{"formula": "amorphous Al2O3 film on amorphous In3GaZn2O8", "case": "O atom (bonded to 1 Ga at 1.84 Å, 1 Zn at 1.96 Å and 1 In at 2.05 Å; 1.5 Å from the defect's centre; 5.9 Å into the amorphous In3GaZn2O8 from the interface) at an O vacancy (charge 0; 6.8 Å into the amorphous In3GaZn2O8 from the interface) in a stack", "xc": "PBEsol ΔSCF on HSE06 geometries", "remark": "atoms' shifts narrowly missed their lab check; one small model of the interface; includes a wider rearrangement of the stack; atoms move off their sites", "O 1s core-electron binding energy shift (ΔCEBE), zeroed at the interior average of the amorphous In3GaZn2O8 film without the defect [eV]": 0.00, "ΔE_init(O 1s) relative to the mean binding energy inside defect-free a-In3GaZn2O8 [eV]": -0.07, "final-state contribution to the O 1s core-level shift relative to the mean line inside defect-free amorphous In3GaZn2O8 [eV]": 0.07}
{"formula": "amorphous Ga-Zn-O with Ga:Zn = 2:1", "case": "O atom (neighbours Ga at 1.85 Å (which has 4 O), Ga at 1.87 Å (4 O), Ga at 1.97 Å (5 O)) (the lower in initial-state shift of 2 such), non-defective cell, melt-quench realization 3", "xc": "LAK ΔSCF on r²SCAN geometries", "remark": "not checked against measurements; a learned potential made the glass", "EB(O 1s) − ⟨EB(O 1s, defect-free film)⟩ [eV]": 0.28}
{"formula": "Al2O3/SiO2 on Si(001)", "case": "O atom (bonded to 2 Si at 1.62 to 1.68 Å with an angle of 132°; 3.5 Å from the defect's centre; 0.8 Å into the amorphous SiO2 from the Si/SiO2 interface at the channel's upper face) at a Si dangling bond (backed by three Si) (charge -1; 0.2 Å into the Si from the Si/SiO2 interface at the channel's upper face) in a stack", "xc": "HSE06 ΔSCF", "remark": "atoms' shifts narrowly missed their lab check; one small model of the interface", "O 1s core-level shift relative to the same atom in the defect-free structure [eV]": -0.61}
{"formula": "SiO2/4H-SiC(1-100)", "case": "O atom (bonded to 1 H at 0.96 Å and 1 Si at 1.64 Å with an angle of 114°; bonded to the added H; 1.7 Å into the amorphous SiO2 from the interface) at interstitial H (charge 0; spin moment 1 μB; 1.8 Å into the amorphous SiO2 from the interface) in a stack", "xc": "HSE06 ΔSCF", "remark": "atoms' shifts narrowly missed their lab check; one small model of the interface; the mean of any spin-split line; its carriers may lie in a trap of the stack's own; the H stays a proton, with its electrons on the stack's own atoms", "O 1s core-level shift relative to the same atom in the defect-free structure [eV]": 0.17}
{"formula": "monoclinic HfO2(010) film with W(110) top and bottom electrodes and 5.6 × 10¹⁴ cm⁻² of extra oxygen", "case": "O atom (bonded to 1 W at 2.10 Å and 2 Hf at 2.13 to 2.17 Å; 2.5 Å from the defect's centre; 2.2 Å into the monoclinic HfO2(010) from the electrode's outer plane) at an O vacancy (3.9 Å into the monoclinic HfO2(010) from the electrode's outer plane) in a stack", "xc": "LAK ΔSCF on r²SCAN geometries", "remark": "atoms' shifts narrowly missed their lab check; one small model of the interface; includes a wider rearrangement of the stack; the shift's zero is unsure by a few tenths of an eV", "O 1s CLS vs. the average BE 3–5.5 Å from the metal in defect-free m-HfO2(010) [eV]": -1.06}
{"formula": "monoclinic gallium(III) oxide", "case": "nearest-neighbor Zn_Ga–F_O pair, charge 0, on the O site with 3 Ga at 1.84 to 1.94 Å and the Ga site with 4 O at 1.84 to 1.87 Å, atom: O with 2 Ga at 1.81 to 1.88 Å and 1 Zn at 1.87 Å, 1.9 Å from the defect", "xc": "r²SCAN ΔSCF", "remark": "such values missed their lab check", "O 1s core-level shift relative to the same site in the perfect crystal [eV]": -0.54, "O 1s core-level binding energy shift relative to the average over O sites in the perfect crystal [eV]": -0.42, "initial-state O 1s binding-energy shift with respect to the corresponding site in the pristine crystal [eV]": -0.54, "final-state contribution to the O 1s core-level shift relative to the same site in the perfect crystal [eV]": 0.00}
{"formula": "amorphous In-Zn-O with In:Zn = 1:2", "case": "O atom (of a hydroxyl; neighbours Zn at 1.92 Å (which has 4 O), Zn at 2.02 Å (4 O), In at 2.34 Å (6 O); H at 1.031 Å; 1.03 Å from the defect) at interstitial H (charge +1; as a hydroxyl; nearest metals Zn at 2.3 Å, Zn at 2.4 Å, Zn at 2.5 Å, In at 2.6 Å and Zn at 2.7 Å)", "xc": "LAK ΔSCF on r²SCAN geometries", "remark": "a learned potential made the glass; includes a lasting rearrangement of the glass; without the cell's charged background, about 0.2 eV higher per unit of positive charge", "EB(O 1s) − ⟨EB(O 1s, defect-free film)⟩ [eV]": 1.51}
{"formula": "H/Ru(0001) (1 ML, fcc hollow)", "case": "O atom (bonded to C and Si; one of 3 alike) of intact adsorbed (3-aminopropyl)triethoxysilane, areal coverage of 0.63 per square nanometer", "xc": "r²SCAN ΔSCF on r²SCAN+rVV10 geometries", "remark": "not checked against measurements; at best metastable, as a reacted form is lower; the hole is probably overscreened in this small cell", "core-level O 1s binding-energy shift (relative to O bonded to C and Si in gaseous APTES, after adding the adsorbate-free surface's work function) [eV]": 0.34, "final-state (screening) part of the O 1s shift (relative to O bonded to C and Si in gaseous APTES, after adding the adsorbate-free surface's work function) [eV]": -0.74}
{"formula": "amorphous Al2O3 film on amorphous SiO2", "case": "O atom (bonded to 2 Si at 1.55 to 1.68 Å with an angle of 146°; 2.4 Å from the defect's centre; 6.4 Å into the amorphous SiO2 from the other interface) at an O vacancy (charge +2; 5.9 Å into the amorphous SiO2 from the interface) in a stack", "xc": "HSE06 ΔSCF", "remark": "atoms' shifts narrowly missed their lab check; one small model of the interface; includes this model's interface dipole", "O 1s core-electron binding energy shift (ΔCEBE), zeroed at the interior average of the amorphous Al2O3 film without the defect [eV]": 4.02}
{"formula": "amorphous In-Ga-O with In:Ga = 1:5", "case": "O atom (of a hydroxyl; neighbours Ga at 1.87 Å (which has 4 O), Ga at 1.99 Å (5 O); H at 0.969 Å; 0.97 Å from the defect) at interstitial H (charge +1; as a hydroxyl; nearest metals Ga at 2.4 Å, Ga at 2.5 Å, Ga at 2.6 Å, Ga at 3.0 Å and Ga at 3.4 Å)", "xc": "r²SCAN ΔSCF", "remark": "a learned potential made the glass; without the cell's charged background, about 0.2 eV higher per unit of positive charge", "EB(O 1s) − ⟨EB(O 1s, defect-free film)⟩ [eV]": 1.84}
{"formula": "In-Ga-Zn oxide (amorphous, 5:1:6 metal atomic ratio)", "case": "O atom (of those within 4 Å) whose 1s level changes most at interstitial H (charge -1)", "xc": "LAK ΔSCF on r²SCAN geometries", "remark": "not checked against measurements; a learned potential made the glass; without the cell's charged background, about 0.2 eV higher per unit of positive charge; some sites include a lasting rearrangement of the glass; most sites probably have a lower form", "avg. ΔBE(O 1s) (28 sites, vs. mean O BE of the defect-free film) [eV]": -0.08, "lowest O 1s core-level shift among 28 sites, relative to the mean O 1s binding energy of the defect-free film [eV]": -0.92, "ΔBE(O 1s) relative to the O mean in the defect-free film (max of 28 sites) [eV]": 0.82, "site-averaged oxygen 1s core-electron binding energy shift (ΔCEBE) for the 5 sites bonded to 1 indium and 3 zinc atoms, relative to the oxygen mean in the defect-free film [eV]": -0.01}
{"formula": "m-HfO2(001) on a-SiO2", "case": "O atom (bonded to 1 Si at 1.58 Å and 1 Hf at 2.01 Å with an angle of 117°; 3.4 Å from the defect's centre; 0.3 Å into the amorphous SiO2 from the interface) at an O vacancy with 2 Al in place of 2 Hf beside it (charge +2; 1.2 Å into the monoclinic HfO2 from the interface) in a stack", "xc": "PBEsol ΔSCF on HSE06 geometries", "remark": "atoms' shifts narrowly missed their lab check; one small model of the interface; atoms move off their sites", "O 1s core-level shift relative to the same atom in the defect-free structure [eV]": -0.09, "O 1s initial-state shift referenced to the same atom without the defect [eV]": -0.18, "final-state component of the O 1s CLS vs. the same atom in the defect-free cell [eV]": 0.09}
{"formula": "amorphous In-Zn oxide (In:Zn = 1:5)", "case": "O atom (of a hydroxyl; neighbours Zn at 1.97 Å (which has 4 O), Zn at 2.13 Å (4 O), In at 2.30 Å (5 O); H at 1.006 Å; 1.01 Å from the defect) at interstitial H (charge -1; as a hydroxyl; nearest metals Zn at 2.3 Å, Zn at 2.3 Å, Zn at 2.5 Å, Zn at 2.5 Å and In at 2.6 Å)", "xc": "LAK ΔSCF on r²SCAN geometries", "remark": "a learned potential made the glass; it may ionize in a larger cell; metals trap two of the electrons, and in HSE06 such forms are almost never as stable as charge +1; without the cell's charged background, about 0.2 eV higher per unit of positive charge", "EB(O 1s) − ⟨EB(O 1s, defect-free film)⟩ [eV]": 1.57}
{"formula": "HfO2/SiO2/strained-Si0.5Ge0.5(001) stack (Si in-plane lattice parameter)", "case": "O atom (bonded to 2 Si at 1.61 Å with an angle of 146°; 2.5 Å into the amorphous SiO2 from the Si0.5Ge0.5/SiO2 interface at the channel's upper face) in a stack", "xc": "HSE06 ΔSCF", "remark": "atoms' shifts narrowly missed their lab check; one small model of the interface; the alloy is an ordered stand-in", "O 1s XPS chemical shift referenced to the mean line in the interior of the amorphous SiO2 above the channel [eV]": -0.04}
{"formula": "amorphous In-Ga-Zn oxide (In:Ga:Zn = 1:3:6)", "case": "O atom (neighbours Zn at 1.97 Å (which has 4 O), Ga at 2.02 Å (5 O), Zn at 2.10 Å (5 O), In at 2.16 Å (6 O)), defect-free, quenched sample 5", "xc": "HSE06 ΔSCF on r²SCAN geometries", "remark": "not checked against measurements; a learned potential made the glass", "EB(O 1s) − ⟨EB(O 1s, defect-free film)⟩ [eV]": -0.50}
{"formula": "hexagonal lanthana", "case": "nearest-neighbor F_O–Al_La pair, charge +1, on the O site with 6 La at 2.73 Å, atom: O with 1 Al at 1.80 Å and 3 La at 2.53 to 2.69 Å, 1.8 Å from the defect", "xc": "PBEsol ΔSCF on r²SCAN geometries", "remark": "such values missed their lab check", "O 1s core-level shift relative to the same site in the perfect crystal [eV]": 0.43, "O 1s core-level binding energy shift relative to the average over O sites in the perfect crystal [eV]": 0.56}
{"formula": "clean (10-10) surface of AlN", "case": "O atom (in C12H10Co2O6; bonded to C, and to Al of the surface; O-C 1.28 Å, O-surface Al 1.88 Å; one of 3 alike) of reacted dicobalt hexacarbonyl tert-butylacetylene (rearranged), areal coverage of 0.59 per square nanometer", "xc": "PBEsol ΔSCF on r²SCAN+rVV10 geometries", "remark": "not checked against measurements; other products may be lower", "core-level O 1s binding-energy shift (relative to O bonded to C in gaseous CCTBA) [eV]": -2.49}
{"formula": "amorphous In-Ga-Zn oxide (In:Ga:Zn = 3:2:1)", "case": "O atom (neighbours Ga at 1.83 Å (which has 4 O), In at 2.10 Å (6 O), In at 2.13 Å (6 O); 2.52 Å from the defect) at interstitial H (charge -1; as H on metal; nearest metals Ga at 1.7 Å, Zn at 1.7 Å, Ga at 2.4 Å, In at 2.9 Å and In at 2.9 Å)", "xc": "HSE06 ΔSCF on r²SCAN geometries", "remark": "not checked against measurements; a learned potential made the glass; usually not the lowest form at this charge; without the cell's charged background, about 0.2 eV higher per unit of positive charge", "EB(O 1s) − ⟨EB(O 1s, defect-free film)⟩ [eV]": -0.13}
{"formula": "α-cristobalite SiO2(101) with 4.9 single silanols per nm²", "case": "O atom (in C2CoNO3; bonded to C; one of 2 alike) of the adsorbed product of the step Co(CO)3(NO) → Co(CO)2(NO)* + CO, coverage 0.61 per nm²", "xc": "HSE06 ΔSCF on r²SCAN+rVV10 geometries", "remark": "not checked against measurements; the product may have lower forms", "O 1s binding energy shift relative to O bonded to C in gas-phase Co(CO)3(NO) [eV]": -0.89}
{"formula": "(110) surface of molybdenum with a 2×1 superstructure of oxygen in threefold hollows at half-monolayer coverage", "case": "O atom (bonded to C) of intact adsorbed tricarbonyl(1,3-cyclohexadiene)ruthenium, areal coverage of 0.89 per square nanometer", "xc": "r²SCAN ΔSCF on r²SCAN+rVV10 geometries", "remark": "not checked against measurements; a bond of the surface opens", "core-level O 1s binding-energy shift (relative to O bonded to C in gaseous Ru(chd)(CO)3, after adding the adsorbate-free surface's work function) [eV]": -1.36, "initial-state part of the O 1s shift (relative to O bonded to C in gaseous Ru(chd)(CO)3, after adding the adsorbate-free surface's work function) [eV]": 0.74}
{"formula": "am-InGaZnO4 with a surface OH concentration of 6.9 per nm²", "case": "O atom (in C4H13HfN2O; bonded to H and Hf; accepting an H bond from O) of the adsorbed product of the step O-Hf(NMe2)3* + H2O → O-Hf(NMe2)2(OH)* + HNMe2 (earlier: Hf(NMe2)4 binds at O-H and loses NMe2 as HNMe2), areal coverage of 0.86 per square nanometer", "xc": "PBEsol ΔSCF on r²SCAN+rVV10 geometries", "remark": "not checked against measurements; one small patch, and a learned potential made the glass; the surface is metastable, as it has a lower form; the product may have lower forms", "O 1s chemical shift referenced to the oxygen atom bonded to 2 H in the free H2O molecule [eV]": -3.81}
{"formula": "Al2O3 on the Ga-terminated (001) face of GaSb", "case": "O atom (bonded to 3 Al at 1.77 to 1.93 Å; 4.6 Å into the amorphous Al2O3 from the interface) in a stack", "xc": "r²SCAN ΔSCF on HSE06 geometries", "remark": "atoms' shifts narrowly missed their lab check; one small model of the interface", "O 1s CLS vs. mean BE inside a-Al2O3 [eV]": 0.56}
{"formula": "amorphous In-Ga-Zn oxide (In:Ga:Zn = 1:2:1)", "case": "O atom (neighbours Ga at 1.84 Å (which has 4 O), Zn at 1.88 Å (4 O), Zn at 1.94 Å (3 O); 2.67 Å from the defect) at an O vacancy holding one H (charge -1; as H on metal; the missing O was bonded to 2 In and 1 Ga; nearest metals Zn at 1.6 Å, Ga at 1.7 Å, In at 2.3 Å, In at 2.5 Å and In at 3.7 Å)", "xc": "r²SCAN ΔSCF", "remark": "not checked against measurements; a learned potential made the glass; metals trap two of the electrons, and in HSE06 such forms are almost never as stable as charge +1; without the cell's charged background, about 0.2 eV higher per unit of positive charge", "EB(O 1s) − ⟨EB(O 1s, defect-free film)⟩ [eV]": -0.47}
{"formula": "amorphous SiO2 film on amorphous InGaZnO4", "case": "O atom (bonded to 2 Ga at 1.85 to 1.86 Å and 1 In at 2.20 Å; 2.5 Å from the defect's centre; 2.4 Å into the amorphous InGaZnO4 from the interface) at an O vacancy with 2 N in place of 2 O beside it (charge +2; 1.1 Å into the amorphous InGaZnO4 from the interface) in a stack", "xc": "HSE06 ΔSCF", "remark": "atoms' shifts narrowly missed their lab check; one small model of the interface; includes a wider rearrangement of the stack; an unsure alignment", "O 1s core-electron binding energy shift (ΔCEBE), zeroed at the interior average of the amorphous InGaZnO4 film without the defect [eV]": 0.89}
{"formula": "amorphous ZrO2 film on amorphous SiO2", "case": "O atom (bonded to 3 Zr at 1.96 to 2.18 Å; 3.3 Å from the defect's centre; 1.6 Å into the amorphous ZrO2 from the interface) at an O vacancy (charge +2; 2.8 Å into the amorphous ZrO2 from the interface) in a stack", "xc": "PBEsol ΔSCF on HSE06 geometries", "remark": "atoms' shifts narrowly missed their lab check; one small model of the interface; includes a wider rearrangement of the stack; atoms move off their sites", "O 1s core-electron binding energy shift (ΔCEBE), zeroed at the interior average of the amorphous ZrO2 film without the defect [eV]": 0.51, "ΔE_init(O 1s) relative to the mean binding energy inside defect-free a-ZrO2 [eV]": 0.37, "final-state contribution to the O 1s core-level shift relative to the mean line inside defect-free amorphous ZrO2 [eV]": 0.14}
{"formula": "amorphous In-Ga-O with In:Ga = 2:1", "case": "O atom (of a hydroxyl; neighbours In at 2.19 Å (which has 6 O), In at 2.34 Å (6 O), In at 2.49 Å (6 O); H at 0.979 Å; 0.98 Å from the defect) at interstitial H (charge +1; as a hydroxyl; nearest metals In at 2.5 Å, In at 2.7 Å, In at 2.7 Å, In at 2.8 Å and In at 2.9 Å)", "xc": "LAK ΔSCF on r²SCAN geometries", "remark": "a learned potential made the glass; without the cell's charged background, about 0.2 eV higher per unit of positive charge", "EB(O 1s) − ⟨EB(O 1s, defect-free film)⟩ [eV]": 1.36}
{"formula": "amorphous HfO2 film on amorphous InGa3Zn2O8", "case": "O atom (bonded to 3 Hf at 2.02 to 2.29 Å; 2.1 Å from the defect's centre; 5.6 Å into the amorphous HfO2 from the other interface) at an O vacancy (charge +2; 5.8 Å into the amorphous HfO2 from the interface) in a stack", "xc": "HSE06 ΔSCF", "remark": "atoms' shifts narrowly missed their lab check; one small model of the interface", "O 1s core-level shift relative to the same atom in the defect-free structure [eV]": 0.60}
{"formula": "film of HfO2 on SiO2-covered Si(001)", "case": "O atom (bonded to 1 Si at 1.69 Å and 2 Hf at 1.99 to 2.32 Å; 2.0 Å from the defect's centre; 0.3 Å into the amorphous SiO2 from the SiO2/HfO2 interface nearest the channel's upper face) at an O vacancy (charge 0; 0.5 Å into the amorphous SiO2 from the SiO2/HfO2 interface nearest the channel's upper face) in a stack", "xc": "HSE06 ΔSCF", "remark": "atoms' shifts narrowly missed their lab check; one small model of the interface; a final state kept from drawing electrons into an empty level", "O 1s core-level shift relative to the same atom in the defect-free structure [eV]": 0.47}
{"formula": "α-aluminum oxide", "case": "nearest-neighbor Ge_Al–Ga_Al pair, charge -1, atom: O with 2 Al at 1.81 to 1.83 Å, 1 Ga at 2.00 Å and 1 Ge at 2.30 Å, 2.0 Å from the defect", "xc": "PBEsol ΔSCF on r²SCAN geometries", "remark": "such values missed their lab check", "O 1s binding energy shift with respect to the pristine bulk [eV]": -1.21}
{"formula": "amorphous In-Ga-O with In:Ga = 3:1", "case": "O atom (of a hydroxyl; neighbours In at 2.25 Å (which has 5 O), In at 2.28 Å (6 O), In at 2.36 Å (7 O); H at 1.013 Å; 1.01 Å from the defect) at interstitial H (charge -1; as a hydroxyl; nearest metals In at 2.5 Å, In at 2.5 Å, In at 2.6 Å, In at 2.8 Å and In at 3.2 Å)", "xc": "r²SCAN ΔSCF", "remark": "a learned potential made the glass; metals trap two of the electrons, and in HSE06 such forms are almost never as stable as charge +1; includes a lasting rearrangement of the glass; without the cell's charged background, about 0.2 eV higher per unit of positive charge", "EB(O 1s) − ⟨EB(O 1s, defect-free film)⟩ [eV]": 0.50}
{"formula": "rhombohedral LAO", "case": "nearest-neighbor H_i–Mg_Al pair, charge -2, atom: O with 1 Al at 1.83 Å, 1 Mg at 2.06 Å and 4 La at 2.30 to 3.13 Å, 2.0 Å from the defect", "xc": "HSE06 ΔSCF on r²SCAN geometries", "remark": "such values missed their lab check", "O 1s binding energy shift with respect to the pristine bulk [eV]": -1.09}
{"formula": "amorphous HfO2 film on amorphous Al2O3", "case": "O atom (bonded to 2 Al at 1.70 to 1.76 Å with an angle of 145°; 4.4 Å from the defect's centre; 5.5 Å into the amorphous Al2O3 from the other interface) at an O vacancy (charge 0; 4.2 Å into the amorphous Al2O3 from the interface) in a stack", "xc": "r²SCAN ΔSCF on HSE06 geometries", "remark": "atoms' shifts narrowly missed their lab check; one small model of the interface; not converged with the cell's size", "O 1s core-electron binding energy shift (ΔCEBE), zeroed at the interior average of the amorphous Al2O3 film without the defect [eV]": -0.71}